Calculated properties

[r2SCAN-D4/SMD//B3LYP-D4] the aqueous cleavage of the Ge-S bond of GeH2(OH)-SGeH3 (a cluster model of GeS2) by water, 3 further explicit waters, in pure water, associative path (remark: this method missed its lab check; the change with temperature is unreliable; rough, as its top isn't a saddle): log10 of the Eyring rate constant per bond (s⁻¹) in pure water at 80 °C = 0.0, log10 of the Eyring rate constant per bond (s⁻¹) in pure water at 160 °C = 0.7